Task: estimate the LAK on r2SCAN geometries result for an O atom (bonded to 3 In and 1 Zn at 2.07 to 2.17 Å) in amorphous InGaZnO4 (cooled at 270 K/ps) (defect-free, quenched sample 5) (remark: such values missed their lab check; a learned potential made the glass).
Answer: ¹⁷O quadrupole coupling constant (C_Q) 1.48 MHz

Q: What does r2SCAN give for an O atom (bonded to 2 In and 1 Zn at 1.94 to 2.06 Å) in a-In–Ga–Zn–O with cation ratio In:Ga:Zn = 10:1:1 (pristine, quenched model 1) (remark: such values missed their lab check; a learned potential made the glass)?
A: The ¹⁷O quadrupole coupling constant (C_Q) is 5.85 MHz and the electric field gradient asymmetry parameter is 0.15.

Q: What does r2SCAN give for an O atom (bonded to 3 Ga; 3.62 Å from the defect) (the higher in coupling of 2 such) at an O vacancy holding one H (charge -1; as H on metal; the missing O was bonded to 3 Ga; nearest metals Ga at 1.7 Å, Ga at 1.8 Å, Ga at 2.5 Å, Ga at 3.0 Å and Ga at 3.7 Å) in amorphous Ga2O3 (remark: such values missed their lab check; a learned potential made the glass; metals trap two of the electrons, and in HSE06 such forms are almost never as stable as charge +1; the sign means little, as η is near 1)?
A: The ¹⁷O quadrupole coupling constant (C_Q) is 3.33 MHz and the electric field gradient asymmetry parameter is 0.98.

Task: estimate the LAK on r2SCAN geometries result for an O atom (neighbours Zn at 1.92 Å (which has 4 O), Zn at 1.94 Å (4 O), Zn at 1.95 Å (4 O), Zn at 2.14 Å (4 O); 2.42 Å from the defect) at interstitial H (charge -1; as H on metal; nearest metals Zn at 1.6 Å, Zn at 1.7 Å, Zn at 2.7 Å, Zn at 2.7 Å and Zn at 2.8 Å) in amorphous indium-zinc oxide (1:5 In:Zn) (remark: such values missed their lab check; a learned potential made the glass; usually not the lowest form at this charge).
Answer: ¹⁷O quadrupole coupling constant (C_Q) 2.81 MHz and electric field gradient asymmetry parameter 0.73

Task: estimate the r2SCAN result for an O atom (bonded to 1 In and 3 Zn; 3.05 Å from the defect) at an O vacancy holding one H (charge +1; as H on metal; the missing O was bonded to 3 In and 1 Zn; nearest metals Zn at 1.9 Å, In at 2.2 Å, In at 2.6 Å, In at 2.7 Å and Zn at 2.7 Å) in amorphous indium-zinc oxide (1:1 In:Zn) (remark: such values missed their lab check; a learned potential made the glass).
Answer: ¹⁷O quadrupole coupling constant (C_Q) 4.24 MHz and electric field gradient asymmetry parameter 0.21

Q: What does LAK on r2SCAN geometries give for an O atom (bonded to 1 In, 2 Ga and 1 Zn; 3.92 Å from the defect) at interstitial H (charge +1; as a hydroxyl; nearest metals Zn at 2.5 Å, Zn at 2.5 Å, Zn at 2.5 Å, Ga at 3.2 Å and Ga at 3.2 Å) in amorphous In-Ga-Zn oxide (In:Ga:Zn = 1:2:1) (remark: such values missed their lab check; a learned potential made the glass)?
A: The ¹⁷O quadrupole coupling constant (C_Q) is 2.49 MHz.

Q: What does LAK on r2SCAN geometries give for an O atom (bonded to 4 In; 3.80 Å from the defect) (the lower in coupling of 2 such) at interstitial H (charge -1; as a hydroxyl; nearest metals In at 2.9 Å, In at 2.9 Å, In at 2.9 Å, In at 3.0 Å and In at 3.0 Å) in amorphous In2O3 (remark: such values missed their lab check; a learned potential made the glass; it may ionize in a larger cell; metals trap two of the electrons, and in HSE06 such forms are almost never as stable as charge +1; includes a lasting rearrangement of the glass)?
A: The ¹⁷O quadrupole coupling constant (C_Q) is -2.12 MHz.

Task: estimate the r2SCAN result for an O atom (bonded to 1 In, 1 Ga and 1 Zn at 1.85 to 2.16 Å) in a-In–Ga–Zn–O with cation ratio In:Ga:Zn = 2:1:1 (pristine, quenched model 2) (remark: such values missed their lab check; a learned potential made the glass).
Answer: ¹⁷O quadrupole coupling constant (C_Q) 4.99 MHz and electric field gradient asymmetry parameter 0.73